Computed values

Task: estimate the HSE06 ΔSCF on r2SCAN geometries result for Zr_{Si} in 4H-carborundum (4H polytype, charge 0, on the Si site with 4 C at 1.88 to 1.89 Å, atom: C with 3 Si at 1.84 to 1.85 Å and 1 Zr at 2.11 Å, 2.1 Å from the defect) (remark: such values missed their lab check).
Answer: core-level C 1s binding-energy shift (relative to the same site in the perfect crystal) -0.67 eV and core-level C 1s binding-energy shift (relative to the mean over C's sites in the perfect crystal) -0.69 eV

Q: What does RPBE on r2SCAN+rVV10 geometries give for In adatom on free-standing graphene with a divacancy having 4 edge C atoms substituted by N (remark: not checked against measurements; leaving the opening costs more)?
A: The barrier to pass through the sheet from where it lands is 1.66 eV.

Q: What does one-shot HSE06 on r2SCAN+rVV10 orbitals and geometries give for a free-standing (110) film of 6 cation layers cut from tetragonal (P42/nmc) HfO2 (indexed on a 3.6 × 3.6 × 5.2 Å cell, with 2 × (O replaced by NH) on each face per 26 Å² cell) (remark: not checked against measurements; it may have no barrier to the lower form; sensitive to the arrangement of H; only metastable; the k-mesh can miss a band edge)?
A: The electron affinity (from the bulk band edge, mean of both faces) is 0.92 eV.

Task: estimate the transition-state theory on rev-vdW-DF2//r2SCAN+rVV10 (no better than guessing on published processes) result for the initial uptake of HfCl4 after the inhibitor butanal (100 Pa; a layer with a one-molecule gap in each cell wherever it stays) on bare C54-TiSi2(001) versus amorphous SiO2 with 4.1 OH per nm² (precursor at 10 Pa) (remark: this method missed its lab check on sticking probabilities; first steps on ideal surfaces, not a film's selectivity; one patch of a glass that a learned potential made; the slab has a lower form; this approach missed its lab check on selectivity; uptake on TiSi2(001) is rough).
Answer: log10 of the uptake rate on TiSi2(001) over that on SiO2 (150 °C) 0.1 and log10 of the uptake rate on TiSi2(001) over that on SiO2 (250 °C) 0.3

Task: estimate the r²SCAN result for Te_{Sb} in cubic aluminium antimonide (q = +1).
Answer: distance from Te to Al (the 4 nearest Al) 2.77 Å and stretching force constant between Te and Al (the 4 nearest Al) 2.7 eV/Å²

Q: What does HSE06-D3(BJ)//r2SCAN+rVV10 give for the etch step (*O)3SiH + HF(g) + H2O(g) → (*O)2SiHF + *OH + H2O(g) (HF breaking the Si-O back bond, with H2O as the proton's relay) on α-cristobalite SiO2(101) surface with 4.9 single silanols/nm² (cell area 1.63 nm²)?
A: The lowest unoccupied level of the slab (after the step, with any gaseous product gone, relative to vacuum) is -1.26 eV.

Task: estimate the ωB97M-V//r2SCAN+rVV10 result for the reaction Mg* + 2 F* + 2 SiBr4(g) → Mg vacancy + MgBr2(g) + 2 SiFBr3(g) at a top Mg atom (originally bonded to 5 F) on (110) MgF2 (1.58 nm² supercell) (remark: r2SCAN+rVV10 missed its lab check on which materials etch).
Answer: overall reaction energy per atom removed 4.28 eV

Q: What does r2SCAN+rVV10//rev-vdW-DF2 give for cyclo[C(CHC)CCHCHCCH(O)]* → CCHCHCC(CHC)CHO* on Ru(10-15) (remark: the same calculation in rev-vdW-DF2 missed its lab check)?
A: The activation barrier from the adsorbed reactant is 1.21 eV.

Task: estimate the ωB97M-V//ωB97X-D3(BJ) result for the gas-phase reaction Al(C2H5)3 + HCl → Al(C2H5)2Cl + C2H6.
Answer: Eckart tunneling factor at the highest transition state (100 °C) 1, Eckart tunneling factor at the highest transition state (200 °C) 1, Eckart tunneling factor at the highest transition state (300 °C) 1 and Eckart tunneling factor at the highest transition state (400 °C) 1

Task: estimate the PBEsol (partly with r2SCAN force constants) + T-matrix and Boltzmann transport result for B_{Ga} in cubic gallium monoarsenide (neutral charge state, defect density 1×10²⁰ cm⁻³) (remark: the same calculation in r2SCAN missed its lab check).
Answer: lattice thermal conductivity at 200 K 39.4 W/(m K), lattice thermal conductivity at 400 K 20.4 W/(m K) and lattice thermal conductivity at 600 K 13.5 W/(m K)

Task: estimate the rev-vdW-DF2 result for CO-covered Al-terminated θ-CuAl2(001) (supercell area of 1.46 nm²) (remark: the surface itself rearranges).
Answer: work function (5.5 per nm²) 4.87 eV, mean Bader charge per adsorbate (5.5 per nm²) -2.51 e, work function (17.1 per nm²) 5.55 eV and mean Bader charge per adsorbate (17.1 per nm²) -1.47 e

Task: estimate the LAK result for rock-salt lanthanum monotelluride (No. 225) (r2SCAN-optimized geometry) (remark: without dispersion, so weakly bound layers or chains may lie too far apart).
Answer: mean Fermi velocity 7.39 ×10⁵ m/s

Q: What does RPBE ΔSCF on r2SCAN+rVV10 geometries give for an N atom (bonded to 2 C and Hf, and to Al of the surface; one of 2 alike) of intact adsorbed Hf(NMe2)4 on bare Al(111) slab (at a coverage of 0.91/nm²) (remark: its lab check passed, but had no case like this)?
A: The core-level N 1s binding energy (from the Fermi level, calibrated to one measured line) is 398.74 eV.

Q: What does RPBE//rev-vdW-DF2 give for the reaction Ta(CH3O)5(g) + Si2H6(g) → TaSi2(s) + 5 CO(g) + 21/2 H2(g) (remark: this method missed its lab check, putting depositions too far uphill)?
A: The electronic reaction energy is 8.87 eV, the reaction free energy with each gas at 1 bar (200 °C) is -1.13 eV, the reaction free energy with each gas at 1 bar (300 °C) is -2.80 eV and the reaction free energy with each gas at 1 bar (400 °C) is -4.49 eV.

Task: estimate the r2SCAN with semicore states result for a Zn atom (bonded to 5 O at 1.98 to 2.47 Å) in amorphous In-Zn oxide (In:Zn = 1:3) (defect-free, quenched sample 3) (remark: such values missed their lab check; a learned potential made the glass).
Answer: quadrupole coupling C_Q of ⁶⁷Zn 18.9 MHz

Q: What does r2SCAN+rVV10//rev-vdW-DF2 give for Sc(CH3)Cl2 adsorbed on Al/Sc-terminated Al3Sc(111) (remark: the same calculation in rev-vdW-DF2 missed its lab check)?
A: The formation energy (against Sc(s), CH4(g), HCl(g) and H2(g)) is -4.96 eV.

Task: estimate the HSE result for Ga_{In} in zinc-blende indium monoarsenide (No. 216) (remark: this method missed its lab check).
Answer: only stable charge 0.00 e

Task: estimate the PBEsol ΔSCF on r2SCAN geometries result for P_{Al} in alpha-aluminum(III) oxide (charge -4, atom: P with 2 O at 1.81 to 2.05 Å and 2 Al at 2.23 to 2.27 Å, part of the defect) (remark: such values missed their lab check, which had only other elements).
Answer: core-level P 2p binding-energy shift (relative to P on Al's site at charge +2) -10.33 eV

Task: estimate the PBEsol ΔSCF on r2SCAN geometries result for V_{O} in hafnon (hafnium(IV) silicate) (charge +2, atom: Hf with 7 O at 1.99 to 2.27 Å, 2.3 Å from the defect) (remark: such values missed their lab check, which had only other elements; the frozen core may make Hf's shifts 10 to 20% too large).
Answer: core-level Hf 4f binding-energy shift (relative to the perfect crystal) 0.83 eV

Q: What does LAK on r2SCAN geometries give for an O atom (bonded to 2 In and 1 Zn at 1.90 to 2.12 Å) in In-Ga-Zn oxide (amorphous, 1:1:4 metal atomic ratio) (defect-free quenched configuration #2) (remark: such values missed their lab check; a learned potential made the glass)?
A: The quadrupole coupling C_Q of ¹⁷O is 4.02 MHz.

Task: estimate the r²SCAN result for diffusion of interstitial Co in tungsten silicide (No. 139).
Answer: Bader charge of Co (at the transition state) -1.27 e, magnetic moment of Co (at the transition state) 0.5 μB, relaxation volume (at the transition state) 20.8 Å³, shortest Co-Si distance (at the transition state) 2.00 Å and shortest Co-W distance (at the transition state) 2.18 Å

Task: estimate the HSE06 on r2SCAN+rVV10 geometries result for m-phase HfO2 (P21/c) with a titanium content of 6.25% of all cations (coherent with the (111) plane of the polar phase at +1% biaxial strain, in its own most stable orientation, one SQS supercell (Hf30Ti2O64)) (remark: not checked against measurements; the monoclinic phase is strongly distorted).
Answer: highest filled level relative to the polar Pca21 film's (aligned at the anions) -0.16 eV and lowest empty level relative to the polar Pca21 film's (aligned at the anions) 0.19 eV

Q: What does r²SCAN give for an O atom (bonded to 1 In and 2 Ga; 3.86 Å from the defect) at an O vacancy holding two H (charge +2; as one H on metal and a hydroxyl; the missing O was bonded to 2 In, 1 Ga and 1 Zn; nearest metals Ga at 1.9 Å, In at 2.2 Å, In at 2.6 Å, Zn at 2.6 Å and Zn at 3.5 Å) in low-density amorphous InGaZnO4 (4.75 g/cm³) (remark: such values missed their lab check; a learned potential made the glass)?
A: The quadrupole coupling C_Q of ¹⁷O is 2.99 MHz and the field-gradient asymmetry η is 0.89.

Q: What does rev-vdW-DF2 give for the band of the twist of SiH2 bonded to C and Si (mixed with the rock of CH3 bonded to Si; one mode per cell) at the reacting site after the step SiH3CH3(g) → SiH2CH3* + H* (at an adatom and the nearest rest atom (bare Si and bare Si)) on clean Si(111)-2×2 with adatoms (1.5 nm² surface cell) (remark: not checked against measurements; the product may have lower forms)?
A: The infrared intensity (per cell, field normal to the surface) is 0.0 km/mol.